Computed values

Sb4 V1 W1 (space group Cm, monoclinic) | GGA-PBEsol (remark: without LO-TO splitting) | ω_max(Γ): 273 cm⁻¹
FeSnF6 (space group R-3) | MS0 | average DOS within approximately ±0.2 eV of the Fermi level: 0.638 states/eV per atom | spin polarization near the Fermi level: -99.89 % | largest single-site spin moment (m_max): 3.745 Bohr magnetons
Cd4 Mg2 S3 Se1 Te2 (space group P1, triclinic) | PBE0 (remark: doubtful: it includes the strain energy of another functional's geometry) | MgCd2S2Te–MgCd2Se2Te mixing energy (Imm2 endmembers as reference): 1.402 meV per atom
Al1 B1 Ga3 P5 (space group R3m, rhombohedral), -1.5% uniaxial deformation along [11-20] | PET-MAD-S 1.6+D3(BJ) (machine-learned potential) | softest optical mode frequency at q = 0 (negative if unstable): 64.64 cm⁻¹
RbCdInF6 (space group P312) | GGA-PBEsol | C33: 24.20 GPa | C44: 11.06 GPa | VRH Poisson's ratio: 0.327 | speed of sound (longitudinal, polycrystalline): 3.192 km/s | transverse sound velocity vt of the polycrystalline aggregate: 1.619 km/s | θD from elastic constants: 201.7 K
Fr2 H3 Rb1 (space group I4/mmm, tetragonal) | PBEsol+SOC (remark: doubtful: it includes the strain energy of another functional's geometry) | formation energy per atom: -0.13 eV/atom
LiVCoAl (space group F-43m), +2.4% biaxial strain in the (001) plane | HSE (remark: without LO-TO splitting) | ω_max(Γ): 531 cm⁻¹
Al3 As1 In1 Sb3 (space group P3m1, trigonal) | PET-OMat-S (machine-learned potential) | incompressibility: 48 GPa